Simulation summary

Formula; Space group; System; Functional; Remark; Charge-state +1 relaxation volume, Fermi level pinned to the valence band edge [Å3]; ΔV_rel (q = +1, E_F = E_C) [Å3]
monoclinic ZrO2; P21/c; Cl on O's site next to a vacancy of O, in the lowest form on its migration path; DFT-HSE06; "a rival form or path lies close; not checked against measurements"; 3.1; 2.5